Computed values

## V3Ni [Pm-3n], Ti dopant on a Ni site, 1 in 8
MACE-MPA-0 (machine-learned potential) results
energy of substitution: 1.09 eV

## W3Ga [Pm-3n], Pb dopant on a Ga site, 1 in 8
SevenNet-0 (machine-learned potential) results
energy of substitution: 2.59 eV

## Lu3Au3Sb4 [I-43d], Sc dopant on a Lu site, 1 in 12
PBEsol results
energy of substitution: 0.28 eV

## Ta4FeCu [P4/mcc], Cr dopant on a Fe site, 1 in 4
r²SCAN results
energy of substitution: 0.27 eV

## Ga5AlNP5 [Pm], Zn dopant on a Ga site (site 4 of 5), 1 in 10
SOGGA results
remark: doubtful: it includes the strain energy of another functional's geometry
energy of substitution: 1.00 eV

## IrPt2Al3 [Fmmm], Ge dopant on an Al site (next to 4 Al, 2 Ir and 6 Pt), 1 in 12
MACE-MPA-0 (machine-learned potential) results
energy of substitution: 1.89 eV

## SeS [P2_12_12_1], Br dopant on a S site (site 2 of 2), 1 in 16
HSE06+D3(BJ) results
remark: doubtful: it includes the strain energy of another functional's geometry
energy of substitution: 0.64 eV

## AlB2-type YB2 [P6/mmm], Sb substituting for Y, 1 in 18
r²SCAN results
energy of substitution: 3.48 eV

## RbAuZnS2 [C2/m], Br dopant on a S site, 1 in 12
MACE-MPA-0+D3(BJ) (machine-learned potential) results
energy of substitution: 0.24 eV

## ZnGa2SSe3 [P1], Au dopant on a Zn site, 1 in 5
PET-OMat-S (machine-learned potential) results
energy of substitution: 1.93 eV

## Ag3AsO4 [P-43n], Ti dopant on an As site, 1 in 4
PBEsol results
energy of substitution: -4.00 eV

## MgMoN2 [P6_3/mmc], Te dopant on a Mg site, 1 in 8
SG4 results
energy of substitution: 8.62 eV

## Ca4TiN4 [P-1], Bi substituting for Ti, 1 in 4
HSE06 results
remark: doubtful: it includes the strain energy of another functional's geometry
energy of substitution: 6.97 eV

## MgZrAuAg [F-43m], Hf dopant on a Zr site, 1 in 8
rMS-RPBEl results
remark: doubtful: it includes the strain energy of another functional's geometry
energy of substitution: 0.22 eV

## InSnSb [R3m], Cd substituting for In (site 1 of 2), 1 in 8
HSE06 results
energy of substitution: 0.01 eV

## Sc5In2AlN8 [C222], O substituting for N (next to 1 Al, 1 In and 4 Sc), 1 in 16
LDA results
remark: doubtful: it includes the strain energy of another functional's geometry
energy of substitution: -2.36 eV

## 6R-TaS2 [R3m], Ge dopant on a S site (site 3 of 4), 1 in 16
PET-OMAD-S (machine-learned potential) results
remark: doubtful: it includes the strain energy of another functional's geometry
energy of substitution: 3.07 eV

## Ta4WTe10 [Cm], Bi substituting for Te (site 5 of 10), 1 in 30
SG4 results
remark: doubtful: it includes the strain energy of another functional's geometry
energy of substitution: 1.34 eV

## AgCuHgSiSe4 [I-4], In dopant on a Hg site, 1 in 4
r²SCAN results
energy of substitution: -0.29 eV

## MgCoCrS4 [Imma], Bi dopant on a S site (next to 2 Co, 1 Cr and 1 Mg), 1 in 16
TM results
remark: doubtful: it includes the strain energy of another functional's geometry
energy of substitution: 4.32 eV

## YZnSn [P6_3/mmc], Ca dopant on an Y site (next to 6 Zn), 1 in 12
r²SCAN results
remark: doubtful
energy of substitution: 0.47 eV

## Ir2Co2PtAl5 [P-1], Si dopant on an Al site (next to 6 Al, 3 Co, 4 Ir and 1 Pt), 1 in 15
PET-OMAD-S (machine-learned potential) results
energy of substitution: 0.39 eV

## ZrW2O8 [Pmn2_1], Cl dopant on an O site (site 4 of 6), 1 in 32
r²SCAN results
energy of substitution: 1.88 eV

## LiNbO3-type MgTiO3 [R3c], H dopant on an O site, 1 in 24
SCAN+rVV10 results
remark: doubtful: it includes the strain energy of another functional's geometry
energy of substitution: 5.54 eV